r²SCAN+U run on CuBe4O5 (space group C2, #5) finished: lowest optical vibration = 104 cm⁻¹